First-principles data

DFT (r2SCAN) predicts that GaAlN2 [R-3m] (at 1.5 GPa) (remark: doubtful) has an average κ_L at 300 K of 21.75 W m-1 K-1, a phonon thermal conductivity κ_ph in the plane normal to c at 300 K of 21.47 W m-1 K-1, a κ_ph ∥ c at 300 K of 22.32 W m-1 K-1 and a κ_l,avg (300 K, no isotope scattering) of 21.94 W m-1 K-1.

PET-OMAD-S (machine-learned potential) predicts that Cd2HgTe3 [P3m1] has an average κ_L at 300 K of 1.441 W m-1 K-1, a phonon thermal conductivity κ_ph in the plane normal to c at 300 K of 1.572 W m-1 K-1, a κ_ph ∥ c at 300 K of 1.179 W m-1 K-1 and a κ_l,avg (300 K, no isotope scattering) of 1.449 W m-1 K-1.

DFT (r2SCAN) predicts that rhombohedral KNbO3 [R3m] has an average κ_L at 300 K of 8.975 W m-1 K-1, a phonon thermal conductivity κ_ph in the plane normal to c at 300 K of 9.294 W m-1 K-1, a κ_ph ∥ c at 300 K of 8.336 W m-1 K-1 and a κ_l,avg (300 K, no isotope scattering) of 9.031 W m-1 K-1. As measured, KNbO3 (orthorhombic, Amm2) has a thermal conductivity of 4 W/(m K).

PET-OMat-S (machine-learned potential) predicts that SrMg2Sb2 [P-3m1] has an average κ_L at 300 K of 5.351 W m-1 K-1, a phonon thermal conductivity κ_ph in the plane normal to c at 300 K of 5.516 W m-1 K-1, a κ_ph ∥ c at 300 K of 5.020 W m-1 K-1 and a κ_l,avg (300 K, no isotope scattering) of 5.416 W m-1 K-1.

PET-OMat-S (machine-learned potential) predicts that InB4N5 [Imm2] (at 1.5 GPa) has an average κ_L at 300 K of 49.73 W m-1 K-1 and a κ_l,avg (300 K, no isotope scattering) of 52.71 W m-1 K-1.

DFT (PBEsol) gives SnHf3O8 [Immm] (remark: doubtful: two programs disagree under PBEsol) an average κ_L at 300 K of 18.07 W m-1 K-1 and a κ_l,avg (300 K, no isotope scattering) of 18.22 W m-1 K-1.

PET-OMAD-S (machine-learned potential) predicts that B7N4P3 [I-4m2] (at 3 GPa) has an average κ_L at 300 K of 129.1 W m-1 K-1, a phonon thermal conductivity κ_ph in the plane normal to c at 300 K of 156.1 W m-1 K-1 and a κ_l,avg (300 K, no isotope scattering) of 141.3 W m-1 K-1.

PET-MAD-S 1.6+D3(BJ) (machine-learned potential) gives Al3NAs2 [I-4m2] (+3% biaxial strain in the (001) plane) an average κ_L at 300 K of 16.63 W m-1 K-1, a phonon thermal conductivity κ_ph in the plane normal to c at 300 K of 18.58 W m-1 K-1 and a κ_l,avg (300 K, no isotope scattering) of 16.63 W m-1 K-1.

DFT (r2SCAN) predicts that elpasolite K2LiScF6 [Fm-3m] has an average κ_L at 300 K of 2.186 W m-1 K-1 and a κ_l,avg (300 K, no isotope scattering) of 2.186 W m-1 K-1.

DFT (r2SCAN) predicts that wurtzite CdTe [P63mc] (at 4 GPa) (remark: doubtful: two programs disagree under PBEsol) has an average κ_L at 300 K of 2.338 W m-1 K-1, a phonon thermal conductivity κ_ph in the plane normal to c at 300 K of 2.162 W m-1 K-1, a κ_ph ∥ c at 300 K of 2.689 W m-1 K-1 and a κ_l,avg (300 K, no isotope scattering) of 2.358 W m-1 K-1. Measurements on CdTe (F-43m) at ambient pressure find a thermal conductivity of 6.28 W/(m K). Measurements on CdTe (cubic, F-43m) at ambient pressure find a thermal conductivity of 6.3 W/(m K) (300 K). Measurements on CdTe (sphalerite, F-43m) at ambient pressure find a thermal conductivity of 5.85 W/(m K) (300 K).

PET-OMAD-S (machine-learned potential) gives InN [R3m] an average κ_L at 300 K of 72.17 W m-1 K-1, a phonon thermal conductivity κ_ph in the plane normal to c at 300 K of 77.45 W m-1 K-1 and a κ_l,avg (300 K, no isotope scattering) of 72.85 W m-1 K-1. Experimentally, InN (P63mc) has a thermal conductivity of 1.2 W/(cm K), or 120 W/(m K). Experimentally, InN (wurtzite, P63mc) has a thermal conductivity of 1 W/(cm K), or 100 W/(m K) (300 K).

PET-OMAD-S (machine-learned potential) gives chalcopyrite BeSnP2 an average κ_L at 300 K of 28.67 W m-1 K-1, a phonon thermal conductivity κ_ph in the plane normal to c at 300 K of 29.97 W m-1 K-1, a κ_ph ∥ c at 300 K of 26.06 W m-1 K-1 and a κ_l,avg (300 K, no isotope scattering) of 32.51 W m-1 K-1.

DFT (PBEsol) gives CdHg2S3 [Imm2] (remark: doubtful: two programs disagree under PBEsol) an average κ_L at 300 K of 1.544 W m-1 K-1 and a κ_l,avg (300 K, no isotope scattering) of 1.554 W m-1 K-1.

PET-OMat-S (machine-learned potential) gives NaLiZnS2 [P3m1] an average κ_L at 300 K of 2.552 W m-1 K-1, a phonon thermal conductivity κ_ph in the plane normal to c at 300 K of 3.127 W m-1 K-1, a κ_ph ∥ c at 300 K of 1.403 W m-1 K-1 and a κ_l,avg (300 K, no isotope scattering) of 2.585 W m-1 K-1.

DFT (r2SCAN) predicts that ordered ZnSe0.5S0.5 [P-4m2] (4 + 4 superlattice) (remark: doubtful) has an average κ_L at 300 K of 13.71 W m-1 K-1.

PET-OMAD-S (machine-learned potential) gives ordered Ga0.75Al0.25P0.75As0.25 [Amm2] an average κ_L at 300 K of 34.86 W m-1 K-1 and a κ_l,avg (300 K, no isotope scattering) of 35.88 W m-1 K-1.

PET-OMat-S (machine-learned potential) predicts that YLuNi2Sb2 [P-4m2] has an average κ_L at 300 K of 5.757 W m-1 K-1, a phonon thermal conductivity κ_ph in the plane normal to c at 300 K of 5.842 W m-1 K-1, a κ_ph ∥ c at 300 K of 5.589 W m-1 K-1 and a κ_l,avg (300 K, no isotope scattering) of 5.848 W m-1 K-1.

DFT (r2SCAN) predicts that NaTlCu2Te2 [P-3m1] has an average κ_L at 300 K of 0.994 W m-1 K-1, a phonon thermal conductivity κ_ph in the plane normal to c at 300 K of 1.339 W m-1 K-1, a κ_ph ∥ c at 300 K of 0.304 W m-1 K-1 and a κ_l,avg (300 K, no isotope scattering) of 0.998 W m-1 K-1.

PET-OMAD-S (machine-learned potential) predicts that Al4CN2O [I-42m] (at 12 GPa) has an average κ_L at 300 K of 129.4 W m-1 K-1, a phonon thermal conductivity κ_ph in the plane normal to c at 300 K of 132.0 W m-1 K-1, a κ_ph ∥ c at 300 K of 124.4 W m-1 K-1 and a κ_l,avg (300 K, no isotope scattering) of 129.7 W m-1 K-1.

PET-OMAD-S (machine-learned potential) predicts that ordered In0.4Al0.6N [I-4m2] has an average κ_L at 300 K of 78.20 W m-1 K-1, a phonon thermal conductivity κ_ph in the plane normal to c at 300 K of 97.60 W m-1 K-1 and a κ_l,avg (300 K, no isotope scattering) of 78.73 W m-1 K-1.

PET-OMat-S (machine-learned potential) gives B3P2Sb [P3m1] (-0.5% biaxial strain in the (0001) plane) an average κ_L at 300 K of 118.8 W m-1 K-1, a phonon thermal conductivity κ_ph in the plane normal to c at 300 K of 146.9 W m-1 K-1, a κ_ph ∥ c at 300 K of 62.78 W m-1 K-1 and a κ_l,avg (300 K, no isotope scattering) of 133.9 W m-1 K-1.

PET-OMAD-S (machine-learned potential) predicts that Ga3Al2N5 [I-4m2] has an average κ_L at 300 K of 88.56 W m-1 K-1, a phonon thermal conductivity κ_ph in the plane normal to c at 300 K of 106.5 W m-1 K-1 and a κ_l,avg (300 K, no isotope scattering) of 95.59 W m-1 K-1. In experiments on Al0.4Ga0.6N (alloy, P63mc), the thermal conductivity is 25 W/(m K) (300 K, 0.7 um thick HVPE film on sapphire, 3-omega).

DFT (r2SCAN) gives LiBeSb [P63mc] an average κ_L at 300 K of 9.288 W m-1 K-1, a phonon thermal conductivity κ_ph in the plane normal to c at 300 K of 8.557 W m-1 K-1 and a κ_l,avg (300 K, no isotope scattering) of 9.462 W m-1 K-1.

PET-OMat-S (machine-learned potential) gives GaAl2BN4 [I-4] (at 8 GPa) an average κ_L at 300 K of 67.45 W m-1 K-1, a phonon thermal conductivity κ_ph in the plane normal to c at 300 K of 72.26 W m-1 K-1, a κ_ph ∥ c at 300 K of 57.81 W m-1 K-1 and a κ_l,avg (300 K, no isotope scattering) of 71.97 W m-1 K-1.